{"formula": "bare Ru(0001)", "case": "reaction Hf(NMe2)4 → Hf(NMe2)3* + NMe2* (Hf(NMe2)4 = tetrakis(dimethylamido)hafnium) at a full inhibitor layer of butanal (bound by butanal → C4H7O* + ½ H2; 3.8 per nm²), less one molecule per cell,, 1.57 nm² cell", "xc": "optB88-vdW//r²SCAN+rVV10", "remark": "not checked against measurements; the inhibitors move aside, over an unknown barrier", "reaction energy (from the separated reactants to the adsorbed products) [eV]": -1.78}
{"formula": "surface reaction SiClN(C(CH₃)(NCH₃))(CH₃)(ads) → SiN(C(CH₃)(NCH₃))(CH₃)(ads) + Cl(ads) on RhSi(011) (MnP structure, Si termination, b < a < c)", "xc": "r²SCAN+rVV10//rev-vdW-DF2", "remark": "not checked against measurements", "reaction energy (each species adsorbed separately) [eV]": 0.01}
{"formula": "BH₃* dissociation to BH₂* + H* on Cl/Rh(111) with 4.0 Cl atoms/nm²", "case": "supercell area of 1.01 nm²", "xc": "r²SCAN+rVV10//rev-vdW-DF2", "remark": "not checked against measurements; the slab's lower magnetic state isn't used", "reaction energy (each species adsorbed separately) [eV]": -0.04}
{"formula": "α-cristobalite SiO2(101) with 4.9 single silanols per nm²", "case": "etch step (*O)2TiF2 + H2O(g) → (*O)TiF2(OH) + *OH (H2O breaking the Ti-O back bond; once the site has reacted with 1 HF; Ti in place of the reacting Si atom; the site also has a dative bond to *OH), 1.63 nm² cell", "xc": "r²SCAN+rVV10", "remark": "not checked against measurements; other bonds change too", "reaction energy (from the separated reactants to the product, at the best site found) [eV]": -0.07}
{"formula": "amorphous Si2N2O with 1.7 NH2, 3.4 OH and 3.4 NH per nm²", "case": "reaction O-H* + SiH3Cl → O-SiH3* + HCl, 1.18 nm² cell", "xc": "ωB97M-V//r²SCAN+rVV10", "remark": "not checked against measurements; its edge-sharing tetrahedra may be unusually reactive; one patch of a glass that a learned potential made; the slab has a lower form", "reaction energy (from the separated reactants to the adsorbed products) [eV]": -0.36, "reaction energy (from the separated reactants to the separated products) [eV]": -0.27, "desorption energy of the gaseous product [eV]": 0.09}
{"formula": "cyclo[C(C)CCHCHCH]* → CCHCHCHCC* on Ir(111)", "xc": "rev-vdW-DF2", "remark": "not checked against measurements", "reaction energy (each species adsorbed separately) [eV]": -0.29}
{"formula": "Langmuir–Hinshelwood step RhF₆(a) + Al(a) → RhF₅(a) + AlF(a) on the Al/Rh-terminated (110) face of RhAl", "xc": "r²SCAN+rVV10//rev-vdW-DF2", "remark": "this method puts whole depositions too far uphill", "reaction energy (each species adsorbed separately) [eV]": -5.01}
{"formula": "fluorosilicate glass (SiOF) with 7% F (modelled as Si36F8O68)", "case": "reaction Si-O + NH3 → Si-NH2 + H-O of one molecule with one Si-O bond, mean over 3 typical bonds", "xc": "rev-vdW-DF2 on r²SCAN+rVV10 geometries", "remark": "the same calculation in r2SCAN+rVV10 missed its lab check on reaction energies; the glass is a bond-switching model", "reaction energy (from the free gas and the empty glass, negative if favourable) [eV]": 0.79}